First-principles data

We ran r²SCAN, for the best-conducting or the mean polarisation on W$_3$O$_7$N (space group Amm2) and found that its E$_{pl}$ of the lowest plasmon mode (best-conducting or average polarization) is 1.76 eV.